| crystal | symmetry | system | method | remark | result |
|---|---|---|---|---|---|
| N vacancy in a stack of amorphous Ta₂O₅ sandwiched between TiN(001) electrodes | - | 4.2 Å inside the electrode from interface 1, at a site bonded to 6 Ti, 8.6×10¹³ per cm² | r²SCAN | one site in one model; the oxide holds a little charge at the Fermi level; only its sign was checked against measurements | change in the barrier to electrons at the gate electrode (positive when the effective work function goes up) 0.00 eV |
| a-SiO₂ surface at a coverage of 4.1 OH/nm² | - | band of the C-H stretch of CH2 bonded to C and N (the lower in wavenumber of 2 such; one mode per cell) at the reacting site after the step O-H* + O-Hf(NEtMe)3* → (O)2Hf(NEtMe)2* + HNEtMe (earlier: Hf(NEtMe)4 binds at O-H and loses NEtMe as HNEtMe), 1.5 nm² cell | rev-vdW-DF2 | such values missed their lab check in r2SCAN+rVV10; one small patch, and a learned potential made the glass; the product may have lower forms | harmonic vibrational wavenumber ν̃ 2870 cm^-1 |
| zincblende indium arsenide | F4̄3m, cubic | substitutional Ge on the As site (Ge_As) | DD-RSH-CAM | this charge state isn't settled | Ge–In nearest-neighbour bond length for charge +1 2.58 Å; distance of the Ge atom from the lattice site, charge +1 0.02 Å |
| monoclinic zirconia | - | substitutional Cu on the Zr site (Cu_Zr), charge -3 | r²SCAN | such values missed their lab check, which had only other elements | Zr 3d binding energy shift relative to defect-free bulk in the initial-state approximation (single atom 3.0 Å from the defect centre) -0.65 eV; Zr 3d binding energy shift relative to defect-free bulk in the initial-state approximation (single atom 3.3 Å from the defect centre) -0.56 eV; Zr 3d binding energy shift relative to defect-free bulk in the initial-state approximation (single atom 3.4 Å from the defect centre) -0.78 eV; initial-state Zr 3d core-level shift (CLS, binding-energy scale) from the perfect lattice for one atom in the shell 3.5 Å from the defect center, ranked 3rd of the shell's 3 site classes by decreasing value -0.74 eV; Zr 3d BE shift vs. defect-free bulk in the initial-state approximation (single atom 3.5 Å from the defect centre, 2nd highest in value of 3 environments at this distance) -0.56 eV; Zr 3d binding energy shift from the defect-free crystal in the initial-state approximation, for one atom 3.5 Å from the defect centre (highest value of 3 site types at this distance) -0.45 eV |
| the gas-phase reaction SiH4 + NH3 → SiH3(NH2) + H2 | - | - | PBE0-D3(BJ) | - | imaginary frequency of the transition state (absolute value) 1365 cm^-1; breaking N-H bond length in the transition state 1.193 Å; breaking Si-H bond length in the transition state 1.882 Å; H-H distance of the forming bond at the TS 1.169 Å; TS Si-N bond distance (bond being made) 1.877 Å |
| an isolated pair of neutral Sc and Rh atoms | - | lowest electronic state found, positive if the Rh end is positive | scalar-relativistic r2SCAN | - | dipole moment at a separation of 0.25 Å 1.89 D; dipole moment at a separation of 0.3 Å 1.98 D; dipole moment at a separation of 0.35 Å 0.28 D; dipole moment at a separation of 0.4 Å -3.03 D; dipole moment at a separation of 0.45 Å -4.57 D; dipole moment at a separation of 0.5 Å -4.73 D |
| F⁻ formation from gaseous ClF₄ by electron-induced ion-pair dissociation, leaving ClF₃⁺ | - | - | CCSD(T)//ωB97X-D3(BJ) | not checked against measurements | thermochemical threshold at 0 K 9.58 eV |
| aqueous-phase oxidative attack of H₂O₂ on the Ge–Ge bond of a Ge(OH)₃-GeH₃ cluster representing germanium | - | 3 further explicit waters, etchant at 1 mol/L, an alternative to the lowest path found, multistep oxidation | ωB97M-V/SMD//B3LYP-D4 | this method missed its lab check; probably too high, as this functional overestimates saddles with a long O-O bond; ωB97M-V's barriers for Ge and SiGe are far above those from measured etch rates | ΔG‡(25 °C, largest rise from reactants or any earlier minimum) 148.6 kJ mol⁻¹ |
| gas-phase bond fission of SiCl₂BrI yielding SiClBrI + Cl | - | - | PBE0-D3(BJ)//ωB97X-D3(BJ) | not checked against measurements | BDE(0 K) 4.36 eV |
| one excess Sr atom in methyl-terminated silicate glass (SiCOH) having 2 methyl groups per 3 Si atoms | - | charge +2, mean over cells' lowest sites | r²SCAN | the glass is a bond-switching model | atoms-in-molecules (AIM) charge on Sr 1.74 e; total spin moment of the cell 0 Bohr magnetons |
| gas-phase dissociation MgCl(OSiMe3)⁺ → MgCl⁺ + OSiMe3 | - | - | ωB97M-V//ωB97X-D3(BJ) | not checked against measurements | dissociation energy (T = 0 K) 3.62 eV |
| β-silicon nitride | - | Si antisite on the N site (Si_N), charge +1, C3 symmetry, atom: the defect's Si, with 1 N and 3 Si as neighbours | r²SCAN | - | largest eigenvalue of the on-site force-constant matrix (all other atoms held fixed) 31.7 eV/Å²; middle eigenvalue of the on-site force-constant matrix with all other atoms held fixed 31.7 eV/Å²; minimum principal value of the onsite force-constant tensor Φ_ii (all other atoms clamped) 13.7 eV/Å² |